Er6Ni2Ga in Immm, orthorhombic by r2SCAN, for the best-conducting or the mean polarisation (remark: above a zero of ε1 at 0.83 eV that is too damped to count) => energy of the lowest plasmon for the best-conducting or the mean polarisation 13.79 eV
Be2SnSiP4 in I-4, tetragonal by r2SCAN => volume 18.2 Å³ per atom